Calculated properties

Crystal, Theory, Remark, Rate constant kex(25 °C) per path for exchange with a surface atom [s⁻¹], Rate constant kex(100 °C) per path for exchange with a surface atom [s⁻¹], Rate constant kex(250 °C) per path for exchange with a surface atom [s⁻¹], Rate constant kex(400 °C) per path for exchange with a surface atom [s⁻¹]
a single Mo adatom on Cu(111) with Ti in a quarter of its top layer, transition-state theory on r²SCAN+rVV10, "not checked against measurements; the added element's arrangement is assumed; the prefactor is assumed, and may be tenfold off", 15, 3300, 1.5e+06, 4.3e+07